r2SCAN+rVV10 gives bilayer of CdI2-type ZnCl2 on PtS2 in parallel AbC AbC stacking (sites lettered from the bottom) (sites labeled bottom to top, uppercase for anions and lowercase for cations, strained to the same lattice parameter) (remark: not checked against measurements) a distance from the top atomic plane of the lower layer to the bottom atomic plane of the upper layer of 3.083 angstrom, an electrostatic potential step Δφ across the slab (vacuum above minus below) of 184.5 mV, an interlayer breathing mode of rigid layers of 31.3 cm⁻¹ and an electron transfer between the layers (positive when the upper layer gains electrons) of -4.93 ×10¹² cm⁻². r2SCAN+rVV10 gives a PtSe2-supported PtSSe layer (S-Pt-Se upward) in AbC AcB registry (sites labeled bottom to top, uppercase for anions and lowercase for cations, strained to the same lattice parameter) (remark: not checked against measurements) a distance from the top atomic plane of the lower layer to the bottom atomic plane of the upper layer of 2.917 angstrom, an electrostatic potential step Δφ across the slab (vacuum above minus below) of 606.9 mV, an ω_shear (rigid layers) of 16.7 cm⁻¹, an interlayer breathing mode of rigid layers of 26.7 cm⁻¹ and an electron transfer between the layers (positive when the upper layer gains electrons) of 3.57 ×10¹² cm⁻². LDA predicts that an antiparallel bilayer of MgCl2 on GaS in AbbA BaC stacking (sites lettered from the bottom, anions in capitals, strained to a common lattice) (remark: not checked against measurements) has a distance from the top atomic plane of the lower layer to the bottom atomic plane of the upper layer of 3.045 angstrom, an electrostatic potential step Δφ across the slab (vacuum above minus below) of 103.9 mV, an ω_shear (rigid layers) of 18.0 cm⁻¹ and an interlayer breathing mode of rigid layers of 37.3 cm⁻¹. rev-vdW-DF2 gives a bilayer of α-In2Se3-type Ga2Te3 (fourfold side down) in AbBcA BcCaB stacking (registry given bottom first, anions in caps) (remark: not checked against measurements; rough, as the gap is nearly or fully closed; a layer's own planes slip at some shifts, so it may keep its form only by symmetry; sensitive to the choice of valence shells) a distance from the top atomic plane of the lower layer to the bottom atomic plane of the upper layer of 3.182 angstrom. r2SCAN+rVV10 gives a bilayer of GaSe-type Ga2SSe (Se-Ga-Ga-S from the bottom) on GaSe in AbbA BaaB stacking (sites labeled bottom to top, uppercase for anions and lowercase for cations, strained to the same lattice parameter) (remark: not checked against measurements) a distance from the top atomic plane of the lower layer to the bottom atomic plane of the upper layer of 3.346 angstrom, an electrostatic potential step Δφ across the slab (vacuum above minus below) of -220.6 mV, an ω_shear (rigid layers) of 13.0 cm⁻¹, an interlayer breathing mode of rigid layers of 25.7 cm⁻¹ and an electron transfer between the layers (positive when the upper layer gains electrons) of 0.04 ×10¹² cm⁻². optB86b-vdW gives a stack of two α-In2Se3-type Al2Te3 quintuple layers in the AbBcA BaCcB configuration with their tetrahedrally coordinated sides at the outer surfaces (registry given bottom first, anions in caps) (remark: not checked against measurements; sensitive to the choice of valence shells) a distance from the top atomic plane of the lower layer to the bottom atomic plane of the upper layer of 3.374 angstrom. LDA gives a bilayer of GaSe-type In2SSe (S-In-In-Se from the bottom) in AbbA BaaB stacking (registry given bottom first, anions in caps) (remark: not checked against measurements) a distance from the top atomic plane of the lower layer to the bottom atomic plane of the upper layer of 2.906 angstrom, an electrostatic potential step Δφ across the slab (vacuum above minus below) of 328.2 mV, an ω_shear (rigid layers) of 13.5 cm⁻¹ and an interlayer breathing mode of rigid layers of 27.1 cm⁻¹. r2SCAN+rVV10 gives a bilayer of α-In2Se3-type In2Te3 (fourfold side down) in AbBcA CaAbC stacking (sites lettered from the bottom, anions in capitals) (remark: rough, as the gap is nearly or fully closed; a layer's own planes slip at some shifts, so it may keep its form only by symmetry) a distance from the top atomic plane of the lower layer to the bottom atomic plane of the upper layer of 3.366 angstrom, an ω_shear (rigid layers) of 10.0 cm⁻¹ and an interlayer breathing mode of rigid layers of 18.3 cm⁻¹. r2SCAN+rVV10 gives a bilayer of GaSe-type Ga2SeTe (Se-Ga-Ga-Te from the bottom) in AbbA BaaB stacking (sites lettered from the bottom, anions in capitals) a distance from the top atomic plane of the lower layer to the bottom atomic plane of the upper layer of 3.451 angstrom, an ω_shear (rigid layers) of 11.9 cm⁻¹ and an interlayer breathing mode of rigid layers of 23.1 cm⁻¹. rev-vdW-DF2 predicts that a bilayer of GaSe-type GaInS2 (S-In-Ga-S from the bottom) on HfSe2 in AbC AccA stacking (sites labeled bottom to top, uppercase for anions and lowercase for cations, strained to the same lattice parameter) (remark: not checked against measurements; sensitive to the choice of valence shells) has a distance from the top atomic plane of the lower layer to the bottom atomic plane of the upper layer of 3.026 angstrom. LDA gives a bilayer of BiTeBr (Te-Bi-Br from the bottom) on BiTeBr (Br-Bi-Te from the bottom) in AcB CbA stacking (registry given bottom first, anions in caps) (remark: not checked against measurements) a distance from the top atomic plane of the lower layer to the bottom atomic plane of the upper layer of 3.088 angstrom, an ω_shear (rigid layers) of 11.9 cm⁻¹ and an interlayer breathing mode of rigid layers of 26.0 cm⁻¹. r2SCAN+rVV10 predicts that a parallel bilayer of GaSe-type AlSe on GaSe in AbbA BccB stacking (sites labeled bottom to top, uppercase for anions and lowercase for cations, strained to the same lattice parameter) (remark: not checked against measurements) has a distance from the top atomic plane of the lower layer to the bottom atomic plane of the upper layer of 3.343 angstrom, an electrostatic potential step Δφ across the slab (vacuum above minus below) of 25.8 mV, an ω_shear (rigid layers) of 13.6 cm⁻¹, an interlayer breathing mode of rigid layers of 26.4 cm⁻¹ and an electron transfer between the layers (positive when the upper layer gains electrons) of -0.41 ×10¹² cm⁻². LDA gives a bilayer of HfSSe (Se-Hf-S from the bottom) on HfSSe (S-Hf-Se from the bottom) in AbC AbC stacking (registry given bottom first, anions in caps) (remark: not checked against measurements) a distance from the top atomic plane of the lower layer to the bottom atomic plane of the upper layer of 2.854 angstrom, an ω_shear (rigid layers) of 19.3 cm⁻¹ and an interlayer breathing mode of rigid layers of 33.6 cm⁻¹. r2SCAN+rVV10 gives an antiparallel bilayer of CdCl2 on GaSe in AbbA BaC stacking (sites lettered from the bottom, anions in capitals, strained to a common lattice) (remark: not checked against measurements) a distance from the top atomic plane of the lower layer to the bottom atomic plane of the upper layer of 3.176 angstrom, an electrostatic potential step Δφ across the slab (vacuum above minus below) of 44.2 mV, an ω_shear (rigid layers) of 14.4 cm⁻¹, an interlayer breathing mode of rigid layers of 28.6 cm⁻¹ and an electron transfer between the layers (positive when the upper layer gains electrons) of -1.06 ×10¹² cm⁻². optB86b-vdW gives bilayer MgBr2 stacked AbC AcB with one layer rotated in plane by 180° (registry given bottom first, anions in caps) (remark: not checked against measurements; sensitive to the choice of valence shells) a distance from the top atomic plane of the lower layer to the bottom atomic plane of the upper layer of 3.257 angstrom. optB86b-vdW predicts that a bilayer of ZrSSe (S-Zr-Se from the bottom) in AbC AcB stacking (registry given bottom first, anions in caps) (remark: not checked against measurements; sensitive to the choice of valence shells) has a distance from the top atomic plane of the lower layer to the bottom atomic plane of the upper layer of 3.045 angstrom.